Simulation summary

Calculations on Mn substituting for Si at the (011) twin boundary in C54 TiSi2 (one solute atom per 1.13 nm², with a the shortest axis and c the longest) with RPBE (remark: not checked against measurements; the fracture surfaces are metastable) yield a Δ(2γ_int) per solute atom in the Rice-Wang model, solute at its most stable site on either fracture surface (negative = embrittling) of -0.70 eV.
Calculations on O atom elimination from MoO(NH2) upon gas-phase electron capture to leave the Mo(NH2)⁻ anion with B2GP-PLYP-D3(BJ)//ωB97X-D3(BJ) (remark: not checked against measurements) yield a thermochemical threshold at 0 K of 6.24 eV.
Calculations on a complex of a Zn vacancy and Sn at the In position in InGaZnO4 (P2/m) (Ga and Zn ordered in rows, charge 0, spin 1/2, on the In site with 6 O at a mean 2.19 Å, about C1 symmetry, nucleus: Ga with 4 O at 1.82 to 1.89 Å, 2.41 Å from the atom with the most spin) with r2SCAN on HSE06 geometries (remark: this charge is never the stable one) yield a ⁶⁹Ga quadrupolar coupling constant C_Q of -18.4 MHz and a spin density integrated over the atom's Voronoi cell of -0.006 electrons.
With PBEsol on rescaled r2SCAN geometries, we obtain for O migration by the interstitial mechanism in Ru2Al3 (I4/mmm) (remark: not checked against measurements) an energy barrier to diffusion parallel to the (001) plane uncorrected for zero-point vibrations of 0.37 eV and a ZPE-corrected (001) in-plane migration barrier (ZPE from r2SCAN) of 0.33 eV.
Calculations on Ge–O bond scission in GeCl(OH)2-OGeH3, a molecular model of GeO2, via acidic hydrolysis with H3O⁺ in water (plus 3 explicit H2O, etchant conc. 1 M, proceeding associatively) with r2SCAN-D4/SMD//B3LYP-D4 (remark: this method missed its lab check) yield a ΔG‡(25 °C, largest rise from reactants or any earlier minimum) of 47.7 kJ/mol and a base-10 logarithm of the per-bond Eyring rate in s⁻¹ at 25 °C and an etchant concentration of 1 mol L⁻¹ of 4.4.
Calculations on the gas-phase dissociative ionization e⁻ + SnCl4(thf) → SnCl4⁺ + THF + 2 e⁻ (thf: tetrahydrofuran) with B2GP-PLYP-D3(BJ)//ωB97X-D3(BJ) (remark: not checked against measurements) yield a thermochemical threshold at 0 K of 11.85 eV.
With r2SCAN + Boltzmann transport with a constant mean free path, we obtain for B2 TiRh (Pm-3m) (r2SCAN lattice parameters and atomic positions) (remark: this method missed its lab check; the lattice has imaginary phonons at 295 K in one or more functionals) a Hall carrier density at 295 K from the absolute value of the average Hall coefficient of 6.27 ×10²² cm⁻³ and a Hall mobility per nanometre of carrier mean free path (T = 295 K) of 1.86 cm2/V·s.
Calculations on the gas-phase reaction In(NH2)(NMe2)2 → In(NMe2)2 + NH2 with a collision-limit estimate on r2SCAN-D4//PBE0-D3(BJ) (remark: not checked against measurements) yield a log10 of the upper limit to the high-pressure-limit rate constant (s⁻¹) at 200 °C of -10.1, a log10 of the upper limit to the high-pressure-limit rate constant (s⁻¹) at 300 °C of -5.2 and a log10 of the upper limit to the high-pressure-limit rate constant (s⁻¹) at 400 °C of -1.8.
With r2SCAN, we obtain for an O atom (bonded to 1 In and 2 Ga; 1.61 Å from the defect) at interstitial H (charge -1; as a hydroxyl; nearest metals Zn at 2.4 Å, Ga at 2.5 Å, Ga at 2.6 Å, In at 2.8 Å and Ga at 2.8 Å) in amorphous In-Ga-Zn oxide (In:Ga:Zn = 2:1:2) (remark: not checked against measurements; a learned potential made the glass; the structure isn't a minimum in HSE06; it may ionize in a larger cell; metals trap two of the electrons, and in HSE06 such forms are almost never as stable as charge +1; includes a lasting rearrangement of the glass; without the cell's charged background, about 0.2 eV higher per unit of positive charge; with the core hole its sign may differ) an initial-state contribution to the O 1s binding energy shift from the average over O atoms in the defect-free film of -0.22 eV and an initial-state O 1s core-level binding energy shift relative to the same atom in the defect-free structure of 0.27 eV.
Calculations on the band of the O-H stretch of weakly hydrogen-bonded OH bonded to Si (one mode per cell) at the reacting site after the step O-HfCl3* + N2H4 → O-HfCl2(NHNH2)* + HCl (earlier: HfCl4 binds at O-H and loses Cl as HCl) on hydroxylated (101) face of α-cristobalite SiO2 with 4.9 OH nm⁻² present as single silanols (A_cell = 1.6 nm²) with rev-vdW-DF2 (remark: the product may have lower forms) yield a mean length of the bonds involved in the stretch of 0.976 Å.
With r2SCAN+rVV10, we obtain for SiH4 adsorbed on fluorinated wurtzite ZnO(0001), with 5.6 bridging F per nm² (associative (non-dissociative) adsorption at 0.92 nm⁻²) (remark: the slab has an unscreened polarization field; a bond of the surface opens) a shortest bond length between an H atom of the adsorbate and an Zn atom of the surface of 1.78 Å, a shortest bond length between an Si atom of the adsorbate and an F atom of the surface of 1.71 Å and a maximum adsorption-induced Si–H bond length change of 0.118 Å.
Calculations on an O atom (bonded to 3 In; 3.07 Å from the defect) at an O vacancy holding one H (charge -1; as H on metal; the missing O was bonded to 2 In and 1 Ga; nearest metals In at 2.0 Å, In at 2.0 Å, In at 3.4 Å, In at 3.4 Å and In at 3.5 Å) in amorphous In-Ga mixed oxide with a molar In-to-Ga ratio of 3:1 with r2SCAN (remark: such values missed their lab check; a learned potential made the glass; metals trap two of the electrons, and in HSE06 such forms are almost never as stable as charge +1) yield a C_Q (e²qQ/h) of ¹⁷O of 5.43 MHz and an asymmetry parameter η of the electric field gradient tensor of 0.10.